First-principles data

Experimentally, In2Te5 (phase not stated) has a formation enthalpy of -45.8 kcal/mol, or -0.284 eV/atom (298 K).
Q: What does PET-MAD-S 1.6+D3(BJ) (machine-learned potential) give for In2Te5 (space group Cmc2_1)?
A: The heat of formation is -0.32 eV atom⁻¹.

Q: What does MEAM (force field) give for the L10 CoPt (1 1 0) surface (3.8 Å thick)?
A: The surface energy per unit area is 2.33 J/m2.

Task: estimate the revPBE+D3(BJ) result for the GaSe (10-10) surface (space group P6_3/mmc) (9.8 Å thick) (remark: doubtful: it includes the strain energy of another functional's geometry).
Answer: surface energy per unit area 0.70 J/m2

Task: estimate the DFT-LDA result for nitrogen on the carbon site (site 5 of 5) in SnSi4C5 (space group Cm) (sublattice concentration 1/15).
Answer: substitution energy E_sub -0.99 eV

Q: What does DFT (PBEsol) give for Ga substituting for Cu (next to 4 Al, 4 Cu and 4 Pd) in FePd3Cu3Al (space group P-4m2) (8.33% Ga)?
A: The unit-cell parameter a is 3.716 Å, the c-axis lattice parameter is 7.572 Å, the average distance from the dopant site to its 12 nearest neighbors is 2.648 Å and the relative change in volume per atom is 0.847 %.

Task: estimate the DFT (PBEsol) result for the AuIn2Sn2 (0 1 0) surface (space group Fmm2) (9.7 Å thick).
Answer: density of states within about 0.2 eV of the Fermi energy 0.442 states/eV per atom

Q: What does SevenNet-0 (machine-learned potential) give for the WReB (1 1 0) surface (space group Fmmm) (6.1 Å thick)?
A: The surface energy per unit area is 2.71 J/m2.

Q: What does RPBE give for Ta2NbN3 (space group P3)?
A: The density of states within about 0.4 eV of the Fermi energy is 0.111 states/eV per atom.

Task: estimate the DFT (PBEsol) result for the K4PtNi (11-20) surface (space group R-3m) (5.3 Å thick) (remark: doubtful: the smearing may have much effect on the result).
Answer: highest spin magnetic moment among all atomic sites 0.257 Bohr magnetons

Task: estimate the r2SCAN+D4 result for GaAlO3 (space group R32).
Answer: directionally averaged hole effective mass (harmonic mean) 1.526 m_0

Q: What does revPBE give for a (100)-cut slab of WP (about 11 Å thick, with carbon in place of the outermost phosphorus)?
A: The density of states within about 0.2 eV of the Fermi energy is 0.370 states/eV per atom.

Q: What does DFT (PBEsol) give for the Si3C2Ge (1 0 0) surface (space group Imm2) (6.2 Å thick)?
A: The mean nearest-neighbour distance is 1.932 Å, the film thickness measured between the outermost atomic centers is 5.955 Å and the shortest nearest-neighbor distance is 1.809 Å.

When the (110) surface of Ta (Im-3m) is measured, the work function is 4.8 eV (single crystal, (110) face, linear temperature fit extrapolated to 0 K, thermionic emission).
Task: estimate the DFT (PBEsol) result for the alpha-Ta (1 1 0) surface (13.9 Å thick).
Answer: work function Φ 4.83 eV

Task: estimate the r2SCAN meta-GGA result for the AgO (0 0 1) surface (space group P2_1/c) (5.4 Å thick).
Answer: surface energy per unit area 0.80 J/m2

Task: estimate the MACE-MPA-0 (machine-learned potential) result for NaCd3 (space group Fm-3m).
Answer: average volume per atom 23.3 A^3/atom

Q: What does DFT (PBEsol) give for the rutile-type RuO2 (1 0 0) surface (6.7 Å thick)?
A: The density of states within about 0.2 eV of the Fermi energy is 0.710 states/eV per atom.